DFT results

Within HSE06, CoFeMn2Ba2P4 [#21] (at 9 GPa) is found to have a calculated energy gap of 0.0 eV.

Within PBEsol, ordered CuSn0.5Ge0.5As2 [#82] is found to have a calculated energy gap of 0.0 eV.

Sc4Al3N7 [R3m] was studied in BEEF-vdW, where its calculated energy gap equals 0.4 eV.

Within evGW0@r2SCAN, ZnHOF [Pmn21] is found to have a calculated energy gap of 6.1 eV. In the lab, ZnHOF (Pna21) shows an optical gap of 3.25 eV (298 K, indirect transition assumed in Tauc analysis, UV-Vis Tauc plot).